DFT results

Formula, Symmetry, System, Functional, Calculated energy band gap [eV]
lanthanum indium silicide (LaInSi2), P-3m1, -, HSE12, 0.00
Sr2GeTe5, Cm, -, HSE06, 0.00
Sn2VS3Se3, R3, under biaxial strain of +2.4% in the (0001) plane, MS-PBEl, 0.00
Ca2Rh3As, R-3m, -, HSE12s, 0.00
hafnium zirconium oxide (HfZrO4), I4_1/a, -, HSEsol+SOC, 5.91
TiZrSSe3, P3m1, -, BEEF-vdW, 0.31
CaMgZn2Al intermetallic, I-4m2, under biaxial strain of +1.5% in the (001) plane, r2SCAN+D3(BJ)-ATM, 0.00
CuCl3, C2/m, -1.2% uniaxial strain along [001], EV93, 0.57